{"compound": "Bi2Pd4Sr(100) slab", "space_group": "P42/mnm, No. 136", "system": "film thickness 12.3 Å", "method": "BEEF-vdW", "remark": "doubtful", "density of states within about 0.2 eV of the Fermi level [states/eV per atom]": 0.603}
{"compound": "N5Zr4", "system": "slab cut parallel to the (100) plane, around 11 angstroms thick, outermost nitrogen swapped out for carbon", "method": "GGA-PBEsol", "density of states within about 0.2 eV of the Fermi level [states/eV per atom]": 0.147}
{"compound": "CrRh3(11-20) slab", "space_group": "P-6m2, No. 187", "system": "film thickness 6.6 Å", "method": "r²SCAN", "remark": "doubtful", "density of states within about 0.2 eV of the Fermi level [states/eV per atom]": 1.264, "spin polarisation near the Fermi level [%]": 39.44, "largest spin moment on one atom [μB]": 3.714}
{"compound": "BiN2Sc4Sn(11-20) slab", "space_group": "P-6m2, No. 187", "system": "film thickness 6.6 Å", "method": "GGA-PBEsol", "density of states within about 0.2 eV of the Fermi level [states/eV per atom]": 0.709}
{"compound": "NbSiTa", "system": "slab cut parallel to the (110) plane, approximately 9 Å in thickness, {112}-oriented in the parent tetragonal frame, tungsten in place of the outermost tantalum", "method": "HSE", "density of states within about 0.2 eV of the Fermi level [states/eV per atom]": 0.539}
{"compound": "AuInPd2Sc4", "space_group": "R-3m, No. 166", "method": "r²SCAN", "density of states within about 0.2 eV of the Fermi level [states/eV per atom]": 0.661}
{"compound": "L12 NbRh3(311) slab", "system": "film thickness 4.6 Å", "method": "LDA", "density of states within about 0.2 eV of the Fermi level [states/eV per atom]": 1.164}
{"compound": "D024 TiPt3", "space_group": "P63/mmc", "system": "(0001) surface, 15.7 Å film", "method": "optB86b-vdW", "density of states within about 0.2 eV of the Fermi level [states/eV per atom]": 0.508}
{"compound": "MgScY(100) slab", "space_group": "P4/nmm, No. 129", "system": "film thickness 6.7 Å", "method": "GGA-PBEsol", "density of states within about 0.2 eV of the Fermi level [states/eV per atom]": 1.565}
{"compound": "Fe5Ni2PdPt2", "space_group": "Pmmm, No. 47", "method": "HSE12s", "remark": "doubtful: the cells may be in different spin or electronic states, so their differences needn't come from the stated change", "density of states within about 0.2 eV of the Fermi level [states/eV per atom]": 0.300, "spin polarisation near the Fermi level [%]": -37.98, "largest spin moment on one atom [μB]": 3.625}
{"compound": "Cu5In", "space_group": "P-62m, No. 189", "method": "LDA", "density of states within about 0.2 eV of the Fermi level [states/eV per atom]": 0.295}
{"compound": "Ir4Nb5Pd", "space_group": "P4/mmm, No. 123", "method": "GGA-PBEsol", "density of states within about 0.2 eV of the Fermi level [states/eV per atom]": 0.813, "shear modulus (Hill average) [GPa]": 113.6, "Young's modulus (Hill average) [GPa]": 297.9, "elastic constant C11 [GPa]": 455.1, "elastic constant C12 [GPa]": 133.2, "elastic constant C13 [GPa]": 187.6}
{"compound": "AgAu2SrZn2(11-20) slab", "space_group": "P-3m1, No. 164", "system": "film thickness 6.7 Å", "method": "r²SCAN+D4", "remark": "doubtful", "density of states within about 0.2 eV of the Fermi level [states/eV per atom]": 0.259}
{"compound": "Al5S8(001) slab", "space_group": "F-43m, No. 216", "system": "film thickness 14.7 Å", "method": "MVS", "density of states within about 0.2 eV of the Fermi level [states/eV per atom]": 0.371}
{"compound": "Ca2Pd3Sc", "system": "slab cut parallel to the (101) plane, thickness t ≈ 10 Å (ordered-cell indices), Sr substitution at the outermost Ca sites", "method": "HSE", "density of states within about 0.2 eV of the Fermi level [states/eV per atom]": 0.494}
{"compound": "Be2Re", "space_group": "P63/mmc", "system": "(10-10) surface, 3.8 Å film", "method": "r²SCAN", "density of states within about 0.2 eV of the Fermi level [states/eV per atom]": 0.486}
{"compound": "Ba3Ge4Pd2", "space_group": "C2/m, No. 12", "method": "GGA-PBEsol", "density of states within about 0.2 eV of the Fermi level [states/eV per atom]": 0.504, "shear modulus (Hill average) [GPa]": 26.02, "Young's modulus (Hill average) [GPa]": 67.27, "Poisson's ratio (Hill average)": 0.293, "longitudinal speed of sound in a polycrystal [km/s]": 3.709, "transverse speed of sound in a polycrystal [km/s]": 2.008}
{"compound": "ScHf5C6", "space_group": "C2/m", "system": "(010) surface, 4.9 Å film", "method": "r²SCAN+SOC", "density of states within about 0.2 eV of the Fermi level [states/eV per atom]": 0.448}
{"compound": "Ag3Al", "space_group": "R-3m", "system": "(11-20) surface, 4.3 Å film", "method": "SG4", "density of states within about 0.2 eV of the Fermi level [states/eV per atom]": 0.457}
{"compound": "MoPt(110) slab", "space_group": "Pmma, No. 51", "system": "film thickness 8.1 Å", "method": "GGA-PBEsol", "density of states within about 0.2 eV of the Fermi level [states/eV per atom]": 0.957}
{"compound": "Co4Ni3", "space_group": "Immm, No. 71", "method": "vdW-DF-cx", "density of states within about 0.2 eV of the Fermi level [states/eV per atom]": 1.090, "spin polarisation near the Fermi level [%]": -71.53, "largest spin moment on one atom [μB]": 1.629}
{"compound": "AlMgNiPt(110) slab", "space_group": "F-43m, No. 216", "system": "film thickness 8.5 Å", "method": "GGA-PBEsol", "density of states within about 0.2 eV of the Fermi level [states/eV per atom]": 0.403}
{"compound": "B4HfTa(11-20) slab", "space_group": "P6/mmm, No. 191", "system": "film thickness 7.8 Å", "method": "r²SCAN", "density of states within about 0.2 eV of the Fermi level [states/eV per atom]": 0.198}
{"compound": "S5Se5Sn4Ta", "space_group": "Cm, No. 8", "system": "two-dimensional crystal, 1 monolayer", "method": "r²SCAN+rVV10", "density of states within about 0.2 eV of the Fermi level [states/eV per atom]": 0.109}